Al5 Pd1 Y1 [P4/mmm], neutral N_i, 28-atom cell, from the pure elements / PET-OMAD-S (machine-learned potential) / ΔE_f -0.92 eV
TaCoCuAl [F-43m] / OFR2 (remark: doubtful: it includes the strain energy of another functional's geometry) / ΔH_f -0.29 eV per atom
Ca2MgNi4Sb3 [P-4m2], In substituting for Mg, 1 in 4 / DFT (r2SCAN) / density of states N(E) averaged over approximately E_F ± 0.4 eV 0.548 states/eV per atom
Sc1 Se2, Ti_Sc in a sheet, 1 in 12 / SevenNet-l3i5 (machine-learned potential) / substitution energy 0.91 eV
InGaZnO4 [R3m], Hf substituting for In, 1 in 7 / DFT (r2SCAN) / cell length a 3.318 Å / lattice parameter c 25.84 Å / average of the 6 shortest interatomic distances from the doping site 2.113 Å / per-atom volume change ΔV/V_0 0.744 %
Ba2 Cu2 Se5 Th1 [C2/m], (010) facet, 4.2 Å film / DFT-PBEsol / surface energy per unit area 0.55 J/m^2
Ba2TiSnS6 [P4mm] / DFT-PBEsol (remark: doubtful: the cell and its end members may not have kept one structure) / enthalpy of mixing ΔH_mix from the P4mm end members BaTiS3 and BaSnS3 57.05 meV per atom
Ga1 Rh1 Ti1 V1 [F-43m], (110) facet, 6.5 Å film / hybrid DFT (HSE06) / largest on-site spin moment 2.543 μB
Nb1 S2 Se6 W3 [Imm2], neutral Se_S, 24-atom cell / rev-vdW-DF2 / density of states N(E) averaged over approximately E_F ± 0.4 eV 0.338 states/eV per atom
F6 Fr2 W1 [Fm-3m], neutral V_Fr, 36-atom cell, from the pure elements / DFT-PBEsol / ΔE_f 1.42 eV
Ti3VMo4Pd4 [I4mm] / SevenNet-0 (machine-learned potential) / V/N 15.5 Å³/atom
Te4 Ti5 [I4/m], Mn_Ti (12-fold site), 20% Mn / DFT (LDA) / density of states N(E) averaged over approximately E_F ± 0.4 eV 0.781 states/eV per atom / spin polarization near the Fermi level 10.97 % / total magnetic moment per cell 1.384 μB / largest on-site spin moment 1.712 μB
In2 Pd1 Sn4 Sr2 [I4/mmm], (101) facet, 5.7 Å film / hybrid DFT (HSE06) (remark: doubtful: it includes the strain energy of another functional's geometry) / surface energy per unit area 0.48 J/m^2
Cs1 Fe1 Mo2 O8 [P-3m1] / DFT (LDA) (remark: not the ground state) / largest on-site spin moment 4.093 μB
ordered Sn0.8Ge0.2S0.8Se1.2 [Cm], 2D sheet, 1 layer / r²SCAN+D3(BJ) / ionization energy 6.36 eV
I1 Pd1 Te1 [P4_2/mmc], Se_Te, 1 in 8 / WC (remark: doubtful: it includes the strain energy of another functional's geometry) / substitution energy 0.10 eV
Al1 Bi2 Se4 [Pbam] / DFT (r2SCAN) / density of states N(E) averaged over approximately E_F ± 0.4 eV 0.344 states/eV per atom
Pd1 Pt14 Ru1 [P4/mmm], neutral V_Pt (site 5 of 5), 32-atom cell / hybrid DFT (HSE06) / density of states N(E) averaged over approximately E_F ± 0.4 eV 1.002 states/eV per atom
In1 Mg1 Ni1 [Pnma], (100) facet, 8.5 Å film / HSE12s+SOC / vacuum work function 4.08 eV
Bi2 La1 Sb2 [Cmcm] / HISS / density of states N(E) averaged over approximately E_F ± 0.2 eV 0.394 states/eV per atom
Ti5TaCo4 [P4/mmm] / r²SCAN+rVV10 / magnetization M 0.35 μB per atom
Co1 Cu2 [I4/mmm], (001) facet, 11.0 Å film / DFT-PBEsol / density of states N(E) averaged over approximately E_F ± 0.2 eV 0.923 states/eV per atom / spin polarization near the Fermi level -62.33 % / largest on-site spin moment 1.561 μB
Ag1 Cu2 Pd3 [P-3m1], (10-10) facet, 9.4 Å film / DFT-PBEsol / surface energy per unit area 1.77 J/m^2
B2 Er1 Fe2 [I4/mmm], (100) facet, 3.6 Å film / DFT-PBEsol / surface energy per unit area 2.41 J/m^2
Bi2 Lu1 O8 Y1 [C2] / SevenNet-0 (machine-learned potential) / V/N 13.5 Å³/atom
Ag2 Cr2 Mn1 S6 [C2/m] / DFT (LDA) (remark: doubtful: it includes the strain energy of another functional's geometry) / ΔH_f -0.51 eV per atom
Ba1 Ir1 O6 Sc1 [P312], (11-20) facet, 10.6 Å film / DFT-PBEsol (remark: doubtful: the gap is so narrow that the bands may be crossed or inverted) / calculated VBM–CBM gap 0.02 eV
Ga2 Mn1 S2 Se2 [P1], Hg_Ga (site 2 of 2), 1 in 10 / DFT (r2SCAN) / cell length a 5.561 Å / unit-cell parameter b 5.586 Å / lattice parameter c 6.585 Å / average of the 4 shortest interatomic distances from the doping site 2.597 Å / per-atom volume change ΔV/V_0 0.865 %
Si2 Te3 [P-31m] / r²SCAN+rVV10 / ΔH_f 0.00 eV per atom; vs experimental value: Si2 Te3 (P-31c): formation enthalpy -18.6 kcal/mol (298 K)
Al4 Ga3 Mg1 Sr2 [C222], Ca_Sr, 1 in 6 / hybrid DFT (HSE06) / density of states N(E) averaged over approximately E_F ± 0.4 eV 0.218 states/eV per atom
MgZr4Rh5 [P4/mmm], (101) surface, 12.7 Å film / r²SCAN+rVV10 / vacuum work function 3.61 eV
Hf2Ti5N7 [R-3m], P substituting for N (site 4 of 4), 14.3% P / DFT (r2SCAN) / cell length a 3.112 Å / lattice parameter c 54.58 Å / average of the 6 shortest interatomic distances from the doping site 2.520 Å / per-atom volume change ΔV/V_0 7.841 %